ωB97M-V//ωB97X-D3(BJ) run on gas-phase dissociative electron attachment e⁻ + InEt2Cl → InEt2 + Cl⁻ (remark: not checked against measurements) finished: Eth (thermochemical, 0 K) = 0.80 eV
r2SCAN-D4//ωB97X-D3(BJ) run on the gas-phase ion-pair formation e⁻ + AsHF2 → AsF2⁺ + H⁻ + e⁻ (remark: not checked against measurements) finished: Eth (thermochemical, 0 K) = 11.24 eV
ωB97M-V//ωB97X-D3(BJ) run on gas-phase ion-pair formation e⁻ + AlH3(NEtMe2) → AlH2(NEtMe2)⁺ + H⁻ + e⁻ (remark: not checked against measurements) finished: Eth (thermochemical, 0 K) = 7.99 eV
r2SCAN-D4//ωB97X-D3(BJ) run on gas-phase dissociative electron attachment e⁻ + MoO2Cl(NEt2) → MoO2Cl⁻ + NEt2 (remark: not checked against measurements; a ground state's spin is unsure) finished: Eth (thermochemical, 0 K) = 1.30 eV
PBE0-D3(BJ)//ωB97X-D3(BJ) run on the gas-phase dissociative electron attachment e⁻ + AlPhCl2 → AlCl2 + Ph⁻ (remark: not checked against measurements) finished: Eth (thermochemical, 0 K) = 2.95 eV
ωB97M-V//ωB97X-D3(BJ) run on ionizing collision of an electron with a free HCS molecule producing CS + H⁺ + 2e (remark: not checked against measurements) finished: Eth (thermochemical, 0 K) = 15.60 eV
PBE0-D3(BJ)//ωB97X-D3(BJ) run on the gas-phase dissociative ionization e⁻ + GaCpMe2 → GaCpMe⁺ + CH3 + 2 e⁻ (remark: not checked against measurements) finished: Eth (thermochemical, 0 K) = 8.40 eV
PBE0-D3(BJ)//ωB97X-D3(BJ) run on gas-phase electron-impact dissociative ionization Au(NH3) + e⁻ → Au⁺ + NH3 + 2e⁻ (remark: not checked against measurements) finished: Eth (thermochemical, 0 K) = 9.82 eV
CCSD(T)//ωB97X-D3(BJ) run on the gas-phase dissociative electron attachment e⁻ + SiF3O → SiF3 + O⁻ (remark: not checked against measurements) finished: Eth (thermochemical, 0 K) = 3.55 eV
B2GP-PLYP-D3(BJ)//ωB97X-D3(BJ) run on gas-phase DEA reaction SbOF3 + e⁻ → SbF3 + O⁻ (remark: not checked against measurements) finished: Eth (thermochemical, 0 K) = 0.52 eV
B2GP-PLYP-D3(BJ)//ωB97X-D3(BJ) run on H-loss channel forming WF3⁻ in DEA to gaseous WHF3 (remark: not checked against measurements) finished: Eth (thermochemical, 0 K) = 1.55 eV
ωB97M-V//ωB97X-D3(BJ) run on gas-phase dissociative ionization e⁻ + Se(vinyl)2 → Se(vinyl)⁺ (rearranged) + C2H3 + 2 e⁻ (remark: not checked against measurements; a ground state's spin is unsure) finished: Eth (thermochemical, 0 K) = 11.54 eV
B2GP-PLYP-D3(BJ)//ωB97X-D3(BJ) run on gas-phase dissociative electron attachment e⁻ + dioxane → C4H7O2⁻ (SMILES [CH]1COCCO1) + H, parent molecule: 1,4-dioxane (remark: not checked against measurements) finished: Eth (thermochemical, 0 K) = 3.76 eV
r2SCAN-D4//ωB97X-D3(BJ) run on the gas-phase ion-pair formation e⁻ + MoCl2Br → MoClBr⁺ + Cl⁻ + e⁻ (remark: not checked against measurements) finished: Eth (thermochemical, 0 K) = 8.87 eV
PBE0-D3(BJ)//ωB97X-D3(BJ) run on the gas-phase ion-pair formation e⁻ + InH(OH)2 → InH(OH)⁺ + OH⁻ + e⁻ (remark: not checked against measurements) finished: Eth (thermochemical, 0 K) = 9.13 eV
r2SCAN-D4//ωB97X-D3(BJ) run on gas-phase dissociative ionization e⁻ + InH(NMe2)2 → In(NMe2)2⁺ + H + 2 e⁻ (remark: not checked against measurements; a ground state's spin is unsure) finished: Eth (thermochemical, 0 K) = 9.26 eV
PBE0-D3(BJ)//ωB97X-D3(BJ) run on gas-phase dissociative electron attachment e⁻ + SnH2(vinyl) → SnH(vinyl) + H⁻ (remark: not checked against measurements) finished: Eth (thermochemical, 0 K) = 1.34 eV
ωB97M-V//ωB97X-D3(BJ) run on the gas-phase dissociative ionization e⁻ + Rh(iPr-amd)(CO)2 → Rh(CO)2 + iPr-amd⁺ (rearranged) + 2 e⁻, iPr-amd: N,N'-diisopropylacetamidinato (remark: not checked against measurements) finished: Eth (thermochemical, 0 K) = 9.46 eV
ωB97M-V//ωB97X-D3(BJ) run on H-loss channel forming SiBrI2⁻ in DEA to gaseous SiHBrI2 (remark: not checked against measurements) finished: Eth (thermochemical, 0 K) = 0.31 eV
B2GP-PLYP-D3(BJ)//ωB97X-D3(BJ) run on the gas-phase dissociative ionization e⁻ + SnH(OMe)2 → SnH(OMe)⁺ + OCH3 + 2 e⁻ (remark: not checked against measurements) finished: Eth (thermochemical, 0 K) = 10.29 eV
ωB97M-V//ωB97X-D3(BJ) run on gas-phase dissociative ionization e⁻ + MoMeCl → MoMe⁺ + Cl + 2 e⁻ (remark: not checked against measurements) finished: Eth (thermochemical, 0 K) = 11.26 eV
r2SCAN-D4//ωB97X-D3(BJ) run on gas-phase dissociative ionization e⁻ + Se(NMe2) → Se + NMe2⁺ + 2 e⁻ (remark: not checked against measurements; a ground state's spin is unsure; the ion is taken intact, though it has a lower isomer) finished: Eth (thermochemical, 0 K) = 11.07 eV
ωB97M-V//ωB97X-D3(BJ) run on gas-phase ion-pair formation e⁻ + NbMe3 → NbMe2⁺ + CH3⁻ + e⁻ (remark: not checked against measurements) finished: Eth (thermochemical, 0 K) = 9.38 eV
B2GP-PLYP-D3(BJ)//ωB97X-D3(BJ) run on gas-phase dissociative ionization e⁻ + Cu(acac)(C2H4) → Cu(C2H4) + acac⁺ (rearranged) + 2 e⁻, acac: acetylacetonato (remark: not checked against measurements) finished: Eth (thermochemical, 0 K) = 13.33 eV